Calculated properties

trigonal NbBiBr (P3m1) was studied in LDA, where its near-Fermi-level density of states (DOS, window half-width ≈ 0.2 eV) equals 0.650 states/eV per atom and its avg. Fermi velocity vF equals 3.845 10⁵ m/s.